We ran transition-state theory on ωB97M-V//r2SCAN+rVV10 on the etch step (*Si)GeF3 + HF(g) + H2O(g) → *SiH + GeF4(g) + H2O(g) (HF breaking the last Ge-Si back bond, with H2O as the proton's relay) on Si(111):H with one H per top Si (periodic surface cell, 1.15 nm² in area) (remark: r2SCAN+rVV10 missed its lab check on barriers) and found that its lg(k/s⁻¹) at 25 °C, reactant already adsorbed is -24.2, its lg(k/s⁻¹) at 250 °C, reactant already adsorbed is -9.1 and its lg(k/s⁻¹) at 600 °C, reactant already adsorbed is -1.0. We ran transition-state theory on HSE06-D3(BJ)//r2SCAN+rVV10 on the reaction O-H* + RuCp2 → O-Ru(C5H5)* + CpH (first ligand exchange) on α-cristobalite SiO2(101) with 4.9 single silanols per nm² (1.63 nm² cell) (remark: r2SCAN+rVV10 missed its lab check on barriers; the products lie above the transition state) and found that its common logarithm of the rate constant in s⁻¹ for the adsorbed reactant to cross the barrier at 100 °C is -14.6, its common logarithm of the rate constant in s⁻¹ for the adsorbed reactant to cross the barrier at 200 °C is -8.9, its common logarithm of the rate constant in s⁻¹ for the adsorbed reactant to cross the barrier at 300 °C is -5.1 and its common logarithm of the rate constant in s⁻¹ for the adsorbed reactant to cross the barrier at 400 °C is -2.5.